Computed values

Os2Al3 (I4/mmm, tetragonal), freestanding 2.2 nm (110) film, conduction along [1-1-1] at 300 K, 10 atomic planes thick / PBEsol + non-self-consistent spin-orbit coupling on rescaled r²SCAN geometries (remark: not checked against measurements) / ballistic-limit G/W (chemical potential shift Δμ = -0.2 eV) 9.61 G₀/nm / ballistic-limit G/W (chemical potential shift Δμ = -0.1 eV) 8.24 G₀/nm / ballistic-limit G/W (chemical potential shift Δμ = +0.1 eV) 5.87 G₀/nm / ballistic-limit G/W (chemical potential shift Δμ = +0.2 eV) 4.76 G₀/nm
OsSi (Pm-3m, cubic), freestanding 1.1 nm (111) film, 13 atomic layers, Si-terminated on both sides, T = 300 K, transport along [1-21] / RPBE on rescaled r²SCAN geometries (remark: not checked against measurements) / width-normalized ballistic conductance 8.45 G₀/nm / ballistic conductance per unit cross-sectional area 0.588 ×10¹⁵ S/m² / area-normalized ballistic conductance relative to bulk 1.21 / (σ/τ)/(σ/τ)_bulk at equal constant τ 0.838
CoSi (P2_13, cubic), freestanding 0.62 nm (110) film, N = 12 layers, Si-terminated both sides, cleaved 0.58 Å above the next mixed Co/Si layer, Cl coverage 3.7 atoms/nm² (ordered, top face only), T = 300 K, current ∥ [1-10] / RPBE on rescaled r²SCAN geometries (remark: not checked against measurements; functionals differ widely on its moments) / width-normalized ballistic conductance 2.55 G₀/nm / ballistic conductance per unit cross-sectional area 0.313 ×10¹⁵ S/m² / area-normalized ballistic conductance relative to bulk 4.15 / (σ/τ)/(σ/τ)_bulk at equal constant τ 4.61 / majority-spin ballistic conductance fraction G_maj/(G_maj + G_min) 74 % / ballistic conductance ratio G/G_clean (same crystallographic direction) 0.919
NbAs (I4_1md, tetragonal), freestanding 1.13 nm (112) film, 10 atomic layers thick, different top and bottom surfaces, ordered adsorption of N (3.2 atoms/nm²) on the Nb-terminated top only, conduction along [11-1] at 300 K / RPBE on rescaled r²SCAN geometries (remark: not checked against measurements; functionals differ widely on its moments) / ballistic-limit G/W (chemical potential shift Δμ = -0.2 eV) 2.05 G₀/nm / ballistic-limit G/W (chemical potential shift Δμ = -0.1 eV) 2.26 G₀/nm / ballistic-limit G/W (chemical potential shift Δμ = +0.1 eV) 2.95 G₀/nm / ballistic-limit G/W (chemical potential shift Δμ = +0.2 eV) 2.86 G₀/nm
NiSi2 (Fm-3m, cubic), freestanding 1.24 nm (111) film, 12 atomic layers thick, terminated on each side by Si 0.78 Å above the next Ni plane before relaxation, ordered top-side N adsorption at 8×10¹⁴ atoms/cm², [10-1] transport at 300 K / r2SCAN (remark: not checked against measurements; the adsorbed layer is unstable against desorbing as molecules) / ballistic-limit G/W (chemical potential shift Δμ = -0.2 eV) 5.86 G₀/nm / ballistic-limit G/W (chemical potential shift Δμ = -0.1 eV) 5.67 G₀/nm / ballistic-limit G/W (chemical potential shift Δμ = +0.1 eV) 5.50 G₀/nm / ballistic-limit G/W (chemical potential shift Δμ = +0.2 eV) 5.97 G₀/nm
NbP (I4_1md, tetragonal), freestanding 0.66 nm (112) film, 6 atomic layers thick, different top and bottom surfaces, ordered adsorption of F (3.4 atoms/nm²) on the Nb-terminated top only, conduction along [11-1] at 300 K / RPBE on rescaled r²SCAN geometries (remark: not checked against measurements; functionals differ widely on its moments) / width-normalized ballistic conductance 2.33 G₀/nm / ballistic conductance per unit cross-sectional area 0.274 ×10¹⁵ S/m² / area-normalized ballistic conductance relative to bulk 7.43 / (σ/τ)/(σ/τ)_bulk at equal constant τ 4.23 / majority-spin ballistic conductance fraction G_maj/(G_maj + G_min) 55 % / ballistic conductance ratio G/G_clean (same crystallographic direction) 0.691
TiSi2 (Fddd, orthorhombic), freestanding 0.87 nm (111) film, axes labelled so that a is shortest and c longest, 14-layer slab, both surfaces Si-terminated, cut plane 0.28 Å above the next Si layer, 4.4 Cl atoms/nm² in an ordered overlayer on the upper surface, T = 300 K, transport along [1-10] / PBEsol on rescaled r²SCAN geometries (remark: not checked against measurements) / ballistic-limit G/W (chemical potential shift Δμ = -0.2 eV) 5.48 G₀/nm / ballistic-limit G/W (chemical potential shift Δμ = -0.1 eV) 3.91 G₀/nm / ballistic-limit G/W (chemical potential shift Δμ = +0.1 eV) 4.53 G₀/nm / ballistic-limit G/W (chemical potential shift Δμ = +0.2 eV) 4.08 G₀/nm
TaP (I4_1md, tetragonal), freestanding 1.14 nm (001) film, thickness: 8 atomic layers, termination: asymmetric (Ta on top), top-side adsorbate: ordered Cl at 9 atoms/nm², temperature: 300 K, transport axis: in-plane <100> with the lower conductance / RPBE on rescaled r²SCAN geometries (remark: not checked against measurements) / width-normalized ballistic conductance 3.44 G₀/nm / ballistic conductance per unit cross-sectional area 0.232 ×10¹⁵ S/m² / area-normalized ballistic conductance relative to bulk 4.61 / (σ/τ)/(σ/τ)_bulk at equal constant τ 2.99